{"formula": "monoclinic LiScI4", "sg": "C2/m", "case": "iodine-site selenium (next to 1 Li and 2 Sc), 1 of 24 replaced", "xc": "HSE06+D3(BJ)", "remark": "doubtful: a missing or small moment may come from starting with too little spin, or none", "theoretical gap between filled and empty levels [eV]": 0.000}
{"formula": "9R-BaRuO3", "sg": "R-3m", "case": "Sb substituting for Ru (site 1 of 2), 1 in 6", "xc": "PBEsol", "density of states within about 0.4 eV of the Fermi level [states/eV per atom]": 0.519}
{"formula": "tetragonal Al2TeSe4", "sg": "I4/m", "xc": "optB88-vdW", "theoretical widest gap near the Fermi level [eV]": 1.302, "theoretical gap between filled and empty levels [eV]": 1.302}
{"formula": "Sr3Nb2O8", "sg": "R-3m", "xc": "PBEsol", "electron effective mass [m_e]": 0.43}
{"formula": "monoclinic Nb2TiSe6", "sg": "C2/m", "xc": "PET-OMat-S (machine-learned potential)", "remark": "doubtful: it includes the strain energy of another functional's geometry", "formation energy [eV/atom]": -0.9}
{"formula": "tetragonal Fe3Pt2Ni7", "sg": "P4/mmm", "case": "nickel-site cobalt (next to 4 Fe and 8 Ni), 1 of 28 replaced", "xc": "r²SCAN", "lattice constant a [Å]": 3.620, "lattice constant c [Å]": 10.81, "mean distance from the doped site to its 12 nearest neighbours [Å]": 2.509, "change in volume per atom [%]": 0.065}
{"formula": "triclinic Ge3Sb2SeTe5", "sg": "P1", "case": "germanium-site bismuth (site 2 of 3), 1 of 9 replaced", "xc": "BEEF-vdW", "density of states within about 0.4 eV of the Fermi level [states/eV per atom]": 0.357}
{"formula": "FeCo5", "sg": "P4/mmm", "case": "(110) surface, 3.5 Å film", "xc": "PBEsol", "density of states within about 0.2 eV of the Fermi level [states/eV per atom]": 1.288, "spin polarisation near the Fermi level [%]": -72.40, "largest spin moment on one atom [μB]": 2.891}